Simulation summary

Q: What does B2GP-PLYP-D3(BJ)//ωB97X-D3(BJ) give for the gas-phase dissociative electron attachment e⁻ + Hdmae → NMe2⁻ + CH2CH2OH (parent molecule: 2-dimethylaminoethanol) (remark: not checked against measurements)?
A: The thermodynamic threshold (T = 0 K) is 2.86 eV.